Computed values

Task: estimate the r2SCAN+U result for AlCr2V3O12 (space group C2/m).
Answer: net moment 0.00 μB per atom

Task: estimate the r2SCAN result for CuMn3Te4 (space group P-43m).
Answer: net moment 1.75 μB per atom